Computed values

a-SiO<sub>2</sub> (4.1 OH/nm²), band of the rock of SiH3 bonded to O (2 modes per cell) at the reacting site before the step O-H* + O-SiH3* → (O)2SiH2* + H2 (earlier: SiH3(NiPr2) binds at O-H and loses NiPr2 as HNiPr2), 1.5 nm² cell
functional: r2SCAN+rVV10
remark: one small patch, and a learned potential made the glass; less sure, as it couples to atoms that were held
portion of the band attributable to the stated motion: 62 %

Ir(111) (clean), band of the rock of CH3 bonded to Si (mixed with the antisymmetric Si-C stretch of CH3 bonded to Si; the 2nd highest in wavenumber of 3 such; 2 modes per cell) at the reacting site after the step SiMe3* → SiMe2* + Me* (earlier: SiMe3(NMe2) dissociates at its bond to NMe2), 1.0 nm² cell
functional: r2SCAN+rVV10
remark: the product may have lower forms
portion of the band attributable to the stated motion: 72 %

β-Si<sub>3</sub>N<sub>4</sub>(0001) (NH<sub>2</sub>: 6.0 nm⁻², NH: 6.0 nm⁻²), band of the Mo-N stretch of NH2 bonded to Mo (one mode per cell) at the reacting site after the step N-MoF5* + NH3 → N-MoF4(NH2)* + HF (earlier: MoF6 binds at N-H and loses F as HF; one surface proton had also moved), 1.5 nm² cell
functional: r2SCAN+rVV10
remark: the product may have lower forms
portion of the band attributable to the stated motion: 73 %

Si(100)-(2×1):H with one H bonded to each Si of every dimer, band of the N-C stretch of CH3 bonded to N (mixed with the C-C stretch of CH3 bonded to C; 2 modes per cell) at the reacting site after the step Si-H* + Hf(NEtMe)4 → Si-Hf(NEtMe)3* + HNEtMe, 1.2 nm² cell
functional: r2SCAN+rVV10
remark: the product may have lower forms
portion of the band attributable to the stated motion: 45 %